Computed values

ZnCu2GeTeSe3 in Cm by DFT-r2SCAN → average Zn-site bond length (4 nearest neighbors) 2.527 Å
Ba2ZnIn3 in Cm by DFT-r2SCAN → average Zn-site bond length (4 nearest neighbors) 2.942 Å
Zn5S4Se in Cm by DFT-r2SCAN → average Zn-site bond length (4 nearest neighbors) 2.358 Å